First-principles data

rev-vdW-DF2 run on SiBr3Cl(a) → SiBr2Cl(a) + Br(a) step on the C49-TiSi2(021) slab terminated by Si (bulk cell with a < c < b) (remark: not checked against measurements) finished: reaction energy (each species adsorbed separately) = -1.37 eV
optB88-vdW//rev-vdW-DF2 run on reaction Rh(EtCp)* → Rh(cyclo[C(CHCH3)CHCHCHCH])* + H* on Rh(111) precovered with 3.0 I per nm², surface cell area 1.01 nm² (remark: this method puts whole depositions too far uphill) finished: reaction energy (each species adsorbed separately) = -0.03 eV
r2SCAN+rVV10//rev-vdW-DF2 run on SiH2Cl2* → SiHCl2* + H* on the Si-terminated Mo3Si(110) surface (remark: not checked against measurements) finished: reaction energy (each species adsorbed separately) = 0.29 eV
r2SCAN+rVV10//rev-vdW-DF2 run on scission of chemisorbed SiClF2 into adsorbed SiF2 and adsorbed Cl on CsCl-type RuSi(110) with Ru/Si termination (remark: not checked against measurements) finished: reaction energy (each species adsorbed separately) = 0.58 eV
r2SCAN+rVV10//rev-vdW-DF2 run on conversion of adsorbed N2H4 and adsorbed bromine into adsorbed NH2NH and adsorbed HBr on Mo(110) (remark: not checked against measurements) finished: reaction energy (each species adsorbed separately) = 1.44 eV
rev-vdW-DF2//r2SCAN+rVV10 run on clean W(110), reaction HfCl4 → HfCl3* + Cl* at a full inhibitor layer of butyl(dimethylamino)dimethylsilane (bound by SiMe2(nBu)(NMe2) → SiC8H20N* + ½ H2; 2.0 per nm²), 1.48 nm² supercell (remark: not checked against measurements; the inhibitors move aside, over an unknown barrier) finished: reaction energy (from the separated reactants to the adsorbed products) = -1.38 eV
r2SCAN+rVV10 run on amorphous HfO2 with 6.7 OH per nm², reaction O-[C3H7Cl2Si]* + HfCp(NMe2)3 → O-Hf(C5H5)(NMe2)2* + [C3H7Cl2Si]NMe2* (HfCp(NMe2)3 = (cyclopentadienyl)tris(dimethylamido)hafnium) at a full inhibitor layer of trichloro(propyl)silane (bound by Si(nPr)Cl3 + H* → SiC3H7Cl2* + HCl; 2.5 per nm²), less one molecule per cell,, 1.19 nm² cell (remark: not checked against measurements; one patch of a glass that a learned potential made; other bonds change too) finished: reaction energy (from the separated reactants to the adsorbed products) = -0.86 eV
r2SCAN+rVV10 run on clean Si(001)-2×1, strained by −3.0% in its plane, reaction Pb (adatom) + Si (top layer) → Pb (top layer) + Si (adatom) (an adatom's exchange into the top layer), 2.22 nm² cell (remark: not checked against measurements) finished: reaction energy = 0.42 eV
r2SCAN+rVV10//rev-vdW-DF2 run on reaction iPr-amd* + O* → CH3CH(CH2)NC(CH3)NCH(CH3)CH3* + OH* on Co(0001), iPr-amd: N,N'-diisopropylacetamidinate (remark: not checked against measurements) finished: reaction energy (each species adsorbed separately) = -0.17 eV
r2SCAN+rVV10//rev-vdW-DF2 run on carbon-depositing step CH2CH(C)C(CCH)CHC* → CH2CHC(CCH)CHC* + C* on the (10-15) face of ruthenium (remark: not checked against measurements) finished: reaction energy (each species adsorbed separately) = -1.10 eV
optB88-vdW//rev-vdW-DF2 run on the reaction CH2CHC(O)CHCHCHC* + O* → CH2CHC(O)CHCCHC* + OH* on Ni(111) (remark: not checked against measurements; close to its periodic image, so may depend on the cell's size) finished: reaction energy (each species adsorbed separately) = 0.44 eV
optB88-vdW//r2SCAN+rVV10 run on methylated amorphous SiO2 with 2.8 × 10¹⁴ Si-CH3/cm² and 1.4 × 10¹⁴ OH/cm² (SiOCH model), reaction OH* + PhPO3H2 → C6H6O3P* + H2O (PhPO3H2 = phenylphosphonic acid), 1.45 nm² supercell (remark: not checked against measurements; one patch of a glass that a learned potential made; the slab may have a lower form) finished: reaction energy (from the separated reactants to the separated products) = -0.71 eV
RPBE//r2SCAN+rVV10 run on a-InGaZnO4, surface OH number density = 6.9 per nm², etch step *Zn + *OH + HBr(g) → *Zn-Br + H2O(g) (HBr turning OH into H2O, with its Br going to Zn), 1.16 nm² surface cell (remark: not checked against measurements; one patch of a glass that a learned potential made; the surface is metastable, as it has a lower form) finished: reaction energy (from the separated reactants to the separated products) = -0.84 eV, reaction energy (from the separated reactants to the adsorbed products, before desorption) = -0.26 eV, desorption energy of the gaseous product = -0.58 eV
RPBE//rev-vdW-DF2 run on splitting of Ta(CH3)2Cl2* into Ta(CH3)Cl2* and CH3* on the TaSi2(10-12) surface with silicon as the outermost layer (remark: this method puts whole depositions too far uphill; the surface itself rearranges) finished: reaction energy (each species adsorbed separately) = -1.30 eV
optB88-vdW//r2SCAN+rVV10 run on non-crystalline TiO2 with 4.1 surface OH groups per square nanometer, reaction O-H* + MoCl5 → O-MoCl4* + HCl at a full inhibitor layer of aniline (bound by aniline + OH* → C6H6N* + H2O; 2.7 per nm²), less one molecule per cell,, 1.46 nm² supercell (remark: not checked against measurements; its electronic state is in doubt; one patch of a glass that a learned potential made) finished: reaction energy (from the separated reactants to the separated products) = -0.49 eV
rev-vdW-DF2//r2SCAN+rVV10 run on non-crystalline Al2O3 with 7.2 surface OH groups per square nanometer, reaction Mo(C6H6)2 → Mo(C6H6)* + C6H6 at a full inhibitor layer of acetylacetone (enol) (bound by Hacac + OH* → C5H7O2* + H2O; 3.6 per nm²), less one molecule per cell,, 1.11 nm² supercell (remark: not checked against measurements; a structure isn't fully relaxed; one patch of a glass that a learned potential made; the slab has a lower form) finished: reaction energy (from the separated reactants to the separated products) = 1.96 eV
HSE06-D3(BJ)//r2SCAN+rVV10 run on otherwise clean GaAs(001)-β2(2×4), reaction CH3* + H* → CH4(g) (recombinative desorption) at a threefold atom at the trench's edge and the dimer atom that it bears (Ga-CH3 and As-H), 2.55 nm² cell (remark: not checked against measurements; the surface rearranged as it relaxed) finished: reaction energy (to the separated products) = 0.11 eV, reaction energy (to the adsorbed products, before desorption) = -0.14 eV, desorption energy of the gaseous product = 0.25 eV
RPBE//rev-vdW-DF2 run on reaction Si2* → 2 Si* on Ni/Si-terminated NiSi(111) (remark: not checked against measurements; an adsorbate's atoms are at most weakly bonded to each other) finished: reaction energy (each species adsorbed separately) = -0.52 eV
optB88-vdW//rev-vdW-DF2 run on CCCC* → 2 C2* on Ir(111) (remark: not checked against measurements) finished: reaction energy (each species adsorbed separately) = 0.22 eV
RPBE//rev-vdW-DF2 run on the reaction CuCl* → Cu* + Cl* on Al-terminated θ-CuAl2(001) precovered with 4.1 CH3 per nm², 1.46 nm² cell (remark: this method puts whole depositions too far uphill; the surface itself rearranges; an adsorbed state may be short-lived; it may split as it lands; an adsorbed atom has sunk below the surface) finished: reaction energy (each species adsorbed separately) = -0.62 eV
rev-vdW-DF2 run on bond-breaking step that turns adsorbed CH3CH(CH2)CH3 into adsorbed CH3C(CH2)CH3 plus hydrogen adatom on Al/Rh-terminated RhAl(110) (remark: not checked against measurements) finished: reaction energy (each species adsorbed separately) = -0.41 eV
rev-vdW-DF2 run on bond-breaking step that turns adsorbed CH3CH(CH3)NCHCHNC(CH2)CH3 into adsorbed CH3CH(CH3)NCHCHNC(CH)CH3 plus hydrogen adatom on Al/Ni-terminated NiAl(110) (remark: not checked against measurements) finished: reaction energy (each species adsorbed separately) = 0.02 eV
optB88-vdW//rev-vdW-DF2 run on C2H5* dissociation into CH3* and CH2* on the N/Ti-terminated TiN(100) surface (remark: not checked against measurements) finished: reaction energy (each species adsorbed separately) = 1.30 eV
optB88-vdW//rev-vdW-DF2 run on H–N bond cleavage in adsorbed NH, leaving H* and N*, on CoAl(110) with mixed Al/Co termination (remark: not checked against measurements) finished: reaction energy (each species adsorbed separately) = -0.12 eV
RPBE//rev-vdW-DF2 run on the reaction BO* → B* + O* on Ni-terminated δ-Ni2Si(100) (axes b < a < c) (remark: not checked against measurements) finished: reaction energy (each species adsorbed separately) = 1.42 eV
HSE06-D3(BJ)//r2SCAN+rVV10 run on H-terminated Si(100)-(2×1), one H per dimer atom, etch step (*Si)SiH3 + *Si-H → *Si-*Si + SiH4(g), where the two that stay were already bonded before the step (SiH4 leaving, with a neighbour's H; once the site has reacted with 2 H2), 1.18 nm² surface cell (remark: not checked against measurements) finished: reaction energy (to the separated products, at the best site found) = 1.81 eV, reaction energy (to the adsorbed products, before desorption) = 1.70 eV
optB88-vdW//r2SCAN+rVV10 run on AlN(0001) fully covered by NH2 and NH3 in a 3:1 ratio, one per top Al site, reaction N-H* + MoO2Cl2 → N-MoO2Cl* + HCl, 1.00 nm² supercell (remark: not checked against measurements; other bonds change too; the polar slab has an unscreened field) finished: reaction energy (from the separated reactants to the separated products) = -0.26 eV
rev-vdW-DF2 run on Si2Cl6(ads) → 2 SiCl3(ads) on Mo5Si3(110) with Si termination (remark: not checked against measurements) finished: reaction energy (each species adsorbed separately) = -1.85 eV
r2SCAN+rVV10 run on native copper oxide modeled as Cu2O(100) with 5.6 bridging OH nm⁻², reaction Ru(cymene)(chd) → Ru(cymene)* + chd (with one of the surface's OH pulled off it and onto the Ru in the product's settled form; Ru(cymene)(chd) = (1,3-cyclohexadiene)(p-cymene)ruthenium), 1.43 nm² supercell (remark: not checked against measurements) finished: reaction energy (from the separated reactants to the adsorbed products) = 0.06 eV, reaction energy (from the separated reactants to the separated products) = 0.85 eV, reaction energy (from the separated reactants to the separated products, with the surface annealed) = 0.64 eV, desorption energy of the gaseous product = 0.79 eV
r2SCAN+rVV10//rev-vdW-DF2 run on splitting of CH3NH* into CH3* and NH* on the Al3Ti(110) surface with aluminum as the outermost layer (remark: not checked against measurements) finished: reaction energy (each species adsorbed separately) = -0.38 eV
rev-vdW-DF2 run on reaction Si2* → 2 Si* on Co/Si-terminated CoSi(100) (remark: not checked against measurements) finished: reaction energy (each species adsorbed separately) = 0.31 eV
rev-vdW-DF2 run on reaction Mo(N(CH3)2)4(NH)* → Mo(HN(CH3)2)(N(CH3)2)3N* on Mo/N-terminated β-Mo2N(001) (remark: this method puts whole depositions too far uphill) finished: reaction energy (each species adsorbed separately) = 0.54 eV